DFT results

ZnBe4Se5 [I-4m2], (100) surface
functional: r2SCAN
surface formation energy: 0.51 J m⁻²

monoclinic Ba3Nb5O14N [P2]
functional: r²SCANh
magnetization M: 0.00 μ_B/atom

monoclinic W2As4Te3Se [Pm]
functional: r²SCAN+rVV10
B0: 35 GPa

hexagonal La2CuGe3 [P-6m2]
functional: r2SCAN
average volume per atom: 22.9 Å³/atom

tetragonal Li2CdCl4 [P4_122]
functional: r2SCAN
average volume per atom: 21.5 Å³/atom

rhombohedral Y2Fe3Co [R-3m]
functional: r2SCAN
formation energy from the elements: -0.05 eV atom⁻¹

orthorhombic Pt5Si3 [Pbam], (041) surface plane
functional: r2SCAN
work function φ: 5.11 eV

rhombohedral KFe3Ti3NbO12 [R3]
functional: r²SCAN+U
remark: the magnetic order is undecided
maximum on-site magnetic moment: 3.44 Bohr magnetons
magnetisation μ0M: 0.65 T
energy gain of the FM state over the most stable alternative spin configuration: 0.0 meV per magnetic atom

orthorhombic Ge3SbO8 [Immm]
functional: r2SCAN
root-mean-square Fermi speed ⟨v_F²⟩^(1/2): 5.31 10⁵ m/s
plasma frequency along the a axis: 3.48 eV
b-axis plasma energy ħω_p: 2.33 eV
intraband plasma frequency for c-axis polarisation: 3.05 eV

monoclinic BaYZrN3 [C2/c]
functional: HSEsol
calculated smallest direct gap: 2.43 eV
calculated Eg (with SOC): 2.42 eV
calculated density: 5.91 g/cm^3
energy above the lowest-energy combination of other phases: 34 meV atom⁻¹

monoclinic HfO2 [P2_1/c]
functional: G0W0@r²SCAN
calculated difference between the direct and fundamental G0W0 band gaps without excitonic effects: 0.08 eV

tetragonal AlTiSbO6 [P4_2nm]
functional: r²SCAN+U, Reuss's bound at 300 K
KR (300 K, r2SCAN+U): 215.2 GPa

trigonal Y4Te3Se [P-3m1]
functional: r²SCAN+rVV10
formation energy from the elements: -1.70 eV atom⁻¹

rhombohedral CoAl(BO3)2 [R-3]
functional: r²SCAN+U
average volume per atom: 7.9 Å³/atom

LaSiAs2P [P21]
functional: r²SCAN0
average volume per atom: 23.4 Å³/atom

monoclinic Pb4Zr3TiO12 [Pm], gap: HSE06, wavelength: 589, thickness: 500
functional: an independent-particle absorption spectrum (r²SCAN, shifted to HSE06's gap)
calculated optical absorption edge minus bandgap: 0.17 eV
real refractive index (589 nm): 2.40
birefringence at 589 nm: 0.055